Calculated properties

We ran DFT (r2SCAN) on defect complex of N_O and F near the interface of amorphous HfO2 on amorphous In2O3 (0.6 Å into the amorphous In2O3 from interface 1) (remark: one site in one model; one charge is only metastable; the glass itself may hold the carrier; the defect moves or rebonds away from this site; includes a wider rearrangement of the stack; an unsure charge correction; its depth differs with its charge; the same calculation in HSE06 missed its lab check) and found that its E(+3/+2) − E_V, with E_V of amorphous In2O3 is 1.91 eV.